Calculated properties

Q: What does transition-state theory on HSE06-D3(BJ)//r2SCAN+rVV10 with a ωB97M-V cluster correction give for the etch step (*Ge)SiCl3 + *Ge-Cl → *Ge-*Ge + SiCl4(g), where the two that stay were already bonded before the step (SiCl4 leaving, with a neighbour's Cl; once the site has reacted with 2 HCl) on Si0.5Ge0.5(100)-(2×1), with one Cl on each dimer atom (at the Si that starts bonded to Cl at 2.03, Cl at 2.03, Cl at 2.04 and Ge at 2.43 Å, whose 2.43 Å bond breaks, 1.22 nm² cell) (remark: r2SCAN+rVV10 missed its lab check on barriers; includes the strain of a crowded layer; one random arrangement of the alloy)?
A: The lg(k/s⁻¹) for surmounting the energy barrier at 25 °C is -9.4, the lg(k/s⁻¹) for surmounting the energy barrier at 250 °C is 0.3 and the lg(k/s⁻¹) for surmounting the energy barrier at 600 °C is 5.4.

Task: estimate the transition-state theory on HSE06-D3(BJ)//r2SCAN+rVV10 with a ωB97M-V cluster correction result for the reaction O-H* + Si2Cl6 → O-SiCl3* + SiHCl3 (first ligand exchange; SiCl3 = trichlorosilyl) on α-cristobalite SiO2(101) surface with 4.9 single silanol groups/nm² (simulation cell of area 1.63 nm²) (remark: r2SCAN+rVV10 missed its lab check on barriers; a higher saddle may lie on the way).
Answer: lg(k/s⁻¹) for passage over the barrier from the adsorbed state at 300 °C -0.4 and lg(k/s⁻¹) for passage over the barrier from the adsorbed state at 400 °C 1.4

Q: What does transition-state theory on HSE06-D3(BJ)//r2SCAN+rVV10 give for the etch step (*Si)3Si(CH3) + H2O(g) + H2O(g) → (*Si)3Si(OH) + CH4(g) + H2O(g) (H2O replacing CH3, with a second H2O as the proton's relay) on silicon (111) with a full monolayer of CH3, one on each top-layer atom (in-plane cell area of 1.15 nm²) (remark: r2SCAN+rVV10 missed its lab check on barriers)?
A: The log10 of the rate constant in s⁻¹ for passage from the adsorbed state through the TS at 25 °C is -47.3, the log10 of the rate constant in s⁻¹ for passage from the adsorbed state through the TS at 250 °C is -23.6 and the log10 of the rate constant in s⁻¹ for passage from the adsorbed state through the TS at 600 °C is -11.1.